Simulation summary

crystal & symmetry & functional & remark & highest optical phonon frequency at Γ [1/cm] \\
\hline
TlLaTe$_{2}$ & R-3m & MACE-MPA-0 (machine-learned potential) & without LO-TO splitting & 122 \\